First-principles data

- elementary step cyclo[C(CH$_{2}$CH$_{3}$)(SiCl$_{2}$)CHCHCHCH]* → C5H4Et* + SiCl$_{2}$* on δ-Ni$_{2}$Si(100) (Ni termination, cell axes b < a < c): rev-vdW-DF2 stretched C-Si bond length in the TS geometry (bond breaking) 3.06 Å, transition-state imaginary-mode wavenumber with immobile slab atoms, sign dropped 68 cm-1, net Bader charge of the adsorbate at the transition state -0.15 e, ZPE correction to the forward barrier -0.06 eV
- reaction cyclo[C(CH3)(SiH2)CHCHCHCH]* → (MeCp)* + SiH2* on Sc/Si-terminated ScSi(010) (axes c < a < b): rev-vdW-DF2 stretched C-Si bond length in the TS geometry (bond breaking) 2.48 Å, transition-state imaginary-mode wavenumber with immobile slab atoms, sign dropped 183 cm-1, net Bader charge of the adsorbate at the transition state -1.03 e, ZPE correction to the forward barrier -0.04 eV
- decomposition of adsorbed SiI$_{2}$CH$_{3}$ to adsorbed CH$_{3}$ and adsorbed SiI$_{2}$ on the Cu(111) surface: rev-vdW-DF2 (remark: the barrier may be too low, as DFT didn't follow the whole path) stretched C-Si bond length in the TS geometry (bond breaking) 2.86 Å, transition-state imaginary-mode wavenumber with immobile slab atoms, sign dropped 52 cm-1, net Bader charge of the adsorbate at the transition state -0.35 e, ZPE correction to the forward barrier -0.05 eV
- elementary step SiHCH$_{3}$* + * → CH$_{3}$* + SiH* on tetragonal WSi$_{2}$(112) with Si termination: rev-vdW-DF2 (remark: the surface itself rearranges) stretched C-Si bond length in the TS geometry (bond breaking) 2.10 Å, transition-state imaginary-mode wavenumber with immobile slab atoms, sign dropped 151 cm-1, net Bader charge of the adsorbate at the transition state -0.17 e, ZPE correction to the forward barrier -0.05 eV
- elementary step SiClCH2CHCH2* + * → CH2CHCH2* + SiCl* on Si-terminated NiSi2(111): rev-vdW-DF2 stretched C-Si bond length in the TS geometry (bond breaking) 2.40 Å, transition-state imaginary-mode wavenumber with immobile slab atoms, sign dropped 86 cm-1, net Bader charge of the adsorbate at the transition state -0.47 e, ZPE correction to the forward barrier -0.03 eV
- Si(CH$_{3}$)$_{2}$(OC(CF$_{3}$)(CHC(CF$_{3}$)(O)))* → Si(CH$_{3}$)(OC(CF$_{3}$)(CHC(CF$_{3}$)(O)))* + CH$_{3}$* on the Ir(111) surface: rev-vdW-DF2 stretched C-Si bond length in the TS geometry (bond breaking) 2.08 Å, transition-state imaginary-mode wavenumber with immobile slab atoms, sign dropped 110 cm-1, net Bader charge of the adsorbate at the transition state -0.01 e, ZPE correction to the forward barrier -0.03 eV
- cyclo[C(CH$_{3}$)(SiH$_{2}$)CHCHCHCH]* → MeCp* + SiH$_{2}$* on Si-terminated PtSi(011) (b < a < c): rev-vdW-DF2 stretched C-Si bond length in the TS geometry (bond breaking) 2.21 Å, transition-state imaginary-mode wavenumber with immobile slab atoms, sign dropped 65 cm-1, net Bader charge of the adsorbate at the transition state 0.08 e, ZPE correction to the forward barrier -0.04 eV
- fragmentation of surface-bound SiH$_{3}$CH$_{3}$ into surface-bound CH$_{3}$ and SiH$_{3}$ on the Si-terminated (021) plane of C49-type TiSi$_{2}$ (a shortest, b longest): rev-vdW-DF2 stretched C-Si bond length in the TS geometry (bond breaking) 2.29 Å, transition-state imaginary-mode wavenumber with immobile slab atoms, sign dropped 401 cm-1, net Bader charge of the adsorbate at the transition state -0.36 e, ZPE correction to the forward barrier -0.06 eV
- the reaction SiH2CH3* → CH3* + SiH2* on Ni/Si-terminated NiSi(111): rev-vdW-DF2 stretched C-Si bond length in the TS geometry (bond breaking) 2.19 Å, transition-state imaginary-mode wavenumber with immobile slab atoms, sign dropped 61 cm-1, net Bader charge of the adsorbate at the transition state -0.11 e, ZPE correction to the forward barrier -0.04 eV
- the reaction SiCH3* → CH3* + Si* on Mo(110): rev-vdW-DF2 stretched C-Si bond length in the TS geometry (bond breaking) 2.20 Å, transition-state imaginary-mode wavenumber with immobile slab atoms, sign dropped 206 cm-1, net Bader charge of the adsorbate at the transition state -0.47 e, ZPE correction to the forward barrier -0.08 eV